Zr$_3$SeS (space group Cmcm) was studied in r²SCAN+rVV10 (remark: doubtful: it includes the strain energy of another functional's geometry), where its formation enthalpy equals -1.35 eV/atom.

Within AM05, WAlO$_4$ (space group I4$_1$/a) (remark: doubtful: it includes the strain energy of another functional's geometry) is found to have a formation enthalpy of -2.37 eV/atom.

Within DFT-r2SCAN, Mn2Co (space group I41/amd) (remark: not the ground state; doubtful: it relaxed to a cell whose proportions differ from the given one's by over 8%) is found to have a formation enthalpy of 0.07 eV/atom.

Ca$_3$Hg$_2$As$_2$P$_2$ (space group Cm) was studied in PET-OMAD-S (machine-learned potential), where its formation enthalpy equals -0.74 eV/atom.

AlGaTiO$_5$ (space group Cmc2$_1$) was studied in LAK (remark: doubtful: it includes the strain energy of another functional's geometry), where its formation enthalpy equals -2.97 eV/atom.

Within PET-OMAD-S+D3(BJ) (machine-learned potential), Ti$_2$Si (space group P6$_3$/mmc) is found to have a formation enthalpy of -0.76 eV/atom.

PdPtNi$_2$SiGe (space group P2$_1$/m) was studied in DFT-PBEsol, where its formation enthalpy equals -0.60 eV/atom.

Ta$_3$Te$_2$ (space group I4/mmm) was studied in rev-vdW-DF2 (remark: doubtful: it includes the strain energy of another functional's geometry), where its formation enthalpy equals -0.18 eV/atom.

Ag$_4$CuIn$_3$ (space group P3m1) was studied in DFT-PBEsol, where its formation enthalpy equals 0.06 eV/atom.

Within DFT-PBEsol, ScFe6Ge4 (space group R-3m) (remark: not the ground state) is found to have a formation enthalpy of -0.32 eV/atom.

Within SG4, HgZn$_4$Te$_5$ (space group Imm2) (remark: doubtful: it includes the strain energy of another functional's geometry) is found to have a formation enthalpy of -0.30 eV/atom.

Within MACE-MPA-0 (machine-learned potential), MgAuP (space group P3m1) is found to have a formation enthalpy of -0.36 eV/atom.